orthorhombic dicalcium aluminate (Ca₂Al₂O₅) (Ima2), Pr_Ca by r2SCAN with HSE06 band edges -> number of unpaired electrons outside 4f shells in charge state +1 0.00, number of unpaired electrons outside 4f shells in charge state 0 1, number of unpaired electrons outside 4f shells in charge state -1 0.00, number of unpaired electrons outside 4f shells in charge state -2 1
TmAgSe2 (P212121), Fe on Tm's site by r2SCAN with HSE06 band edges (remark: further charges may be stable) -> number of unpaired electrons outside 4f shells in charge state 0 5, number of unpaired electrons outside 4f shells in charge state -1 4, number of unpaired electrons outside 4f shells in charge state -2 3